Calculated properties

## orthorhombic GeTe (germanium telluride) (space group Cmcm), (061) surface plane
r2SCAN+D4 results
work function: 4.8 eV
experiment: GeTe (R3m): work function = 4.8 eV (2e+20 carriers per cm³, p-type, from Al-Al2O3-GeTe junction, tunnelling)

## LuCu4In (space group F-43m), (100) surface
r²SCAN results
work function: 3.3 eV

## monoclinic NiSi₂Tb₂ (20-1) surface (space group C2/m), non-spin-polarized
r²SCAN results
work function: 2.7 eV

## tetragonal Al₄Co₅Mn (105) surface (space group P4/mmm)
r²SCAN results
work function: 4.6 eV